Calculated properties

We ran r2SCAN+rVV10 on the (100) face of petříčekite (copper diselenide) (10.0 Å film) and found that its work function is 5.15 eV.